DFT results

* AgPd2RhMg4 (R-3m, #166): PBEsol spectral reflectance at 589 nm 64.94 %, 589 nm refractive index 1.641, extinction coefficient κ (λ = 589 nm) 3.427, extinction coefficient κ (λ = 193 nm) 1.243
* ordered Hf3Al0.5Ga0.5 (P-6m2, #187): r²SCAN spectral reflectance at 589 nm 50.38 %, 589 nm refractive index 3.078, 193 nm refractive index 1.545, extinction coefficient κ (λ = 193 nm) 2.118
* PbFeCaSrO6 (F-43m, #216): LAK spectral reflectance at 589 nm 11.84 %, 589 nm refractive index 1.862, extinction coefficient κ (λ = 589 nm) 0.507, 193 nm refractive index 2.005, extinction coefficient κ (λ = 193 nm) 0.649
* LuCd2SbO6 (C2/m, #12): HSE06+BSE spectral reflectance at 589 nm 13.88 %, 589 nm refractive index 2.188
* Al4N3P (R3m, #160), keeping the Ga4N3P lattice: PBEsol spectral reflectance at 589 nm 15.06 %, 589 nm refractive index 2.248, extinction coefficient κ (λ = 589 nm) 0.192, 193 nm refractive index 2.112, extinction coefficient κ (λ = 193 nm) 2.254
* Ca2OsBiO6 (R-3), -3% biaxial strain in the (0001) plane, other dimensions held: PBEsol spectral reflectance at 589 nm 20.02 %, 589 nm refractive index 2.474, extinction coefficient κ (λ = 589 nm) 0.553, 193 nm refractive index 1.967, extinction coefficient κ (λ = 193 nm) 1.244
* Ga3Ag4MgSr2 (P-4m2, #115): SCAN spectral reflectance at 589 nm 69.94 %, 589 nm refractive index 1.422, extinction coefficient κ (λ = 589 nm) 3.613, 193 nm refractive index 0.987, extinction coefficient κ (λ = 193 nm) 1.637
* ZrHf2SiSe8 (P-42m, #111): r²SCAN spectral reflectance at 589 nm 40.56 %, 589 nm refractive index 3.976, extinction coefficient κ (λ = 589 nm) 1.413, 193 nm refractive index 1.541, extinction coefficient κ (λ = 193 nm) 2.051
* α-PbO2-type SnO2 (Pbcn, #60), -1.5% biaxial strain parallel to (100): HSE06+BSE spectral reflectance at 589 nm 12.47 %, 589 nm refractive index 2.092; vs expt.: unstrained SnO2 (rutile, P42/mnm): refractive index 2 (approximate)
* Al2PtNi (P4/mmm, #123), keeping the RhPtAl2 lattice: PBEsol spectral reflectance at 589 nm 54.32 %, 589 nm refractive index 2.141, extinction coefficient κ (λ = 589 nm) 2.980, 193 nm refractive index 1.786, extinction coefficient κ (λ = 193 nm) 1.981
* TaSrNO2 (Pmc2_1, #26): HSE06 (remark: doubtful: two programs disagree under PBEsol) spectral reflectance at 589 nm 16.94 %, extinction coefficient κ (λ = 193 nm) 0.968
* SnGe5Se5Te (P2/m, #10): r²SCAN spectral reflectance at 589 nm 73.67 %, 589 nm refractive index 4.514, extinction coefficient κ (λ = 589 nm) 6.178, 193 nm refractive index 0.907, extinction coefficient κ (λ = 193 nm) 1.302